Computed values

crystal; case; method; log10 of the reverse reaction rate per site in s⁻¹ at unit coverages and 300 °C
the reaction H2O* + O* → 2 OH* on Al/Co-terminated CoAl(110) precovered with 6.6 AlCl per nm²; 0.91 nm² cell; harmonic transition-state theory on RPBE//rev-vdW-DF2; 9.4